Calculated properties

compound; space group; functional; remark; result
Rb3NaCuI5; Imm2; MACE-MPA-0 (machine-learned potential); doubtful: the cell and its end members may not have kept one structure; mixing energy relative to Rb3Na2I5 and Rb3Cu2I5 in the Immm structure 20.89 meV/atom
Ti6InSi; P-6m2; r2SCAN; -; "mass per unit volume 5.343 g/cm³; average nearest-neighbor distance ⟨dNN⟩ 2.830 angstrom; lattice constant a 5.760 angstrom; cell length c 4.652 angstrom; mean Si-site bond distance (CN = 12) 2.854 angstrom"
Hg2Zn4SeTe5; P3m1; MACE-MPA-0 (machine-learned potential); -; lowest optical phonon frequency at Γ (imaginary shown as negative) 19.79 cm^-1
Ac4N2O3; C2/m, no. 12; PBEsol; -; volume per atom 21.1 Å3/atom